Simulation summary

When CuSn2SbBr8 in No. 99 is calculated with DFT-HSE06, the calculated minimum vertical band gap is 1.555 eV.